[r2SCAN+rVV10] clean silicon-terminated germanium (001) surface, 2×1, reaction BH3(g) → BH2* + H* (dissociative adsorption) at the two atoms of one dimer (bare Si and bare Si), 2.56 nm² cell: length of the new B-Si bond in the product = 1.94 Å, length of the new H-Si bond in the product = 1.50 Å
[r2SCAN+rVV10] H/Si(001)-(2×1), H-covered everywhere but the reaction site, reaction BH3(g) → BH2* + H* (dissociative adsorption) at neighbouring atoms of two dimers in one row (bare Si and bare Si), 2.36 nm² cell: length of the new B-Si bond in the product = 1.92 Å, length of the new H-Si bond in the product = 1.49 Å